Simulation summary

Q: What does r²SCAN+rVV10 give for 2H-MoS2 [P63/mmc]?
A: The electron occupation of the 4d subshell per molybdenum atom is 5.1, the Mo 4d-band center vs. VBM (occupied states) is -3.70 eV, the electron occupation of the 3p subshell per sulfur atom is 4.3 and the S 3p-band center vs. VBM (occupied states) is -3.94 eV.